Computed values

We ran HISS on a defect pair of an O vacancy and La substituting for Hf (VO–LaHf) in monoclinic HfO2 (space group P21/c, monoclinic) (O site in a shell of 3 Hf, mean radius 2.08 Å, charge states 0 and -1 with net moments of 1 μB and 0 μB respectively) (remark: the host also self-traps holes; such values missed their lab check) and found that its emission bandwidth at 0 K for hole capture by a center of charge -1 is 0.49 eV.

When F on C's site next to a vacancy of Si in 4H-SiC (space group P63mc) (on the hexagonal site of Si and the quasi-cubic site of C, net spin 1 μB at charge -2 and 0 μB at charge -3, in a metastable form at charge -3) is calculated with DD-r2SCAN (remark: such values missed their lab check), the emission bandwidth at 0 K for hole capture by a center of charge -3 is 0.37 eV.